Simulation summary

Compound & Symmetry & Theory & Result & observed \\
\hline
Li$_{3}$Mg$_{2}$SbS$_{6}$ & C2/m & r²SCAN shifted to the HSE06 gap & refractive index at 589 nm (at 31° from c) 2.61; refractive index at 589 nm (at 12° from a) 2.71; refractive index at 589 nm (along b) 2.73 & - \\
Ba$_{2}$ThBe$_{2}$As$_{4}$ & C2/m & r²SCAN+rVV10 shifted to the HSE06 gap & refractive index at 589 nm (at 32° from c) 3.57; refractive index at 589 nm (at 11° from a) 3.88; refractive index at 589 nm (along b) 3.99 & - \\
C4H4CoN2O6V2 & C2/c & r²SCAN+rVV10 shifted to the HSE06 gap & refractive index at 589 nm (at 15° from c) 1.95; refractive index at 589 nm (at 37° from a) 2.17; refractive index at 589 nm (along b) 2.28 & - \\
flinkite (Mn$_{3}$(AsO$_{4}$)(OH)$_{4}$) & - & r²SCAN+U shifted to the HSE06 gap & refractive index at 589 nm (along a) 1.82; refractive index at 589 nm (along b) 1.79; refractive index at 589 nm (along c) 1.86 & refractive index 1.801 (flinkite, at 589 nm) \\
CaWO$_{4}$ & P2/c & r²SCAN shifted to the HSE06 gap & refractive index at 589 nm (along b) 2.04; refractive index at 589 nm (at 6° from c) 2.05; refractive index at 589 nm (nearly perpendicular to the bc plane) 2.16 & CaWO4 (scheelite, I41/a): refractive index 1.9208 (at 589 nm, in the basal plane) \\
NpSeF & P$\bar{6}$m2 & r²SCAN shifted to the HSE06 gap & refractive index at 589 nm (across c) 2.63; refractive index at 589 nm (along c) 2.50 & - \\
HoCrTeO$_{6}$ & P$\bar{3}$1c & r²SCAN+U shifted to the HSE06 gap & refractive index at 589 nm (across c) 2.00; refractive index at 589 nm (along c) 1.91 & - \\
RbVCl$_{2}$F & P4/mmm & r²SCAN+U shifted to the HSE06 gap & refractive index at 589 nm (across c) 1.74; refractive index at 589 nm (along c) 1.65 & - \\
InTa$_{7}$O$_{19}$ & P$\bar{6}$c2 & r²SCAN shifted to the HSE06 gap & refractive index at 589 nm (across c) 2.22; refractive index at 589 nm (along c) 2.26 & - \\
RbBeAsO$_{4}$ & Pna2$_{1}$ & r²SCAN shifted to the HSE06 gap & refractive index at 589 nm (along a) 1.64; refractive index at 589 nm (along b) 1.63; refractive index at 589 nm (along c) 1.63 & - \\
Cs$_{3}$Nd$_{2}$TbTe$_{6}$ & C2/m & r²SCAN+rVV10 shifted to the HSE06 gap & refractive index at 589 nm (perpendicular to the ab plane) 2.63; refractive index at 589 nm (along b) 2.88; refractive index at 589 nm (along a) 2.88 & - \\
SrTi4(AsO4)6 & R-3 & r²SCAN shifted to the HSE06 gap & refractive index at 589 nm (across c) 1.90; refractive index at 589 nm (along c) 1.91 & - \\